Calculated properties

Task: estimate the DFT (LDA) result for a (010)-oriented slab of TiNbO4 (thickness ≈ 10 Å, indexed as {110} in the underlying tetragonal cell, Se substituted for the outermost O).
Answer: vacuum work function 4.77 eV

Task: estimate the DFT (LDA) result for the (110) surface of zinc-blende GaSb [F-43m] (4.3 Å film).
Answer: specific surface energy 0.55 J m⁻²

Q: What does MACE-MPA-0 (machine-learned potential) give for a substitutional O impurity (O_C) in C [I41/amd] ((001)-oriented, in-plane biaxial strain of -1%, 1 of 32 sites doped)?
A: The energy of substitution is 3.35 eV.

Task: estimate the DFT (PBE) result for a neutral Si vacancy (V_Si) (site 5 of 9) in Ge5Si9 [Cm] (in the silicon-rich limit, using a cell of 42 atoms) (remark: doubtful).
Answer: defect formation energy 2.48 eV

Q: What does DFT (r2SCAN) give for PbZrS3 [Cm] (remark: doubtful: the gap is so narrow that the bands may be crossed or inverted)?
A: The computed VBM–CBM gap is 0.13 eV.

Task: estimate the PBE+D3(BJ) result for ZrI4 [P2/c].
Answer: avg. distance from Zr to its 6 NNs 2.874 angstrom

Task: estimate the MACE-MPA-0 (machine-learned potential) result for B at the N position (B_N) (site 1 of 3) in ordered Zr0.2Ti0.8N [R-3m] (sublattice concentration 1/20).
Answer: energy of substitution 1.87 eV

Task: estimate the DFT (LDA) result for the (100) surface of MgZn2Te3 [Imm2] (8.7 Å film).
Answer: computed VBM–CBM gap 1.93 eV

Q: What does DFT (PBE) give for a neutral Li antisite on the C site (Li_C) in LiC [Immm] (in the carbon-rich limit, using a cell of 32 atoms)?
A: The defect formation energy is 4.04 eV.

In experiments on undoped CdS (cubic, F-43m), the band gap is 2.5 eV (direct).
Task: estimate the GLLB-SC result for Se at the S position (Se_S) in zinc-blende CdS (sublattice concentration 1/16).
Answer: computed maximum gap around the Fermi energy 2.280 eV and computed energy gap between occupied and unoccupied states 2.280 eV

Q: What does DFT (PBE) give for Ta at the Ti position (Ta_Ti) in ZrGa2-type TiAl2 (sublattice concentration 1/12) (remark: doubtful: it includes the strain energy of another functional's geometry)?
A: The energy of substitution is 0.47 eV.

Q: What does DFT (PBEsol) give for a neutral Li vacancy (V_Li) (next to 4 Fe and 5 P) in Li4MoFe3P4 [Amm2] (24-site supercell)?
A: The density of electronic states g(E) within roughly 0.4 eV on either side of the Fermi level is 0.569 states/eV per atom, the electron spin polarization in an energy window around E_F is -33.63 %, the total magnetization of the cell is 6.264 Bohr magnetons and the maximum spin magnetic moment on a single atom is 1.444 Bohr magnetons.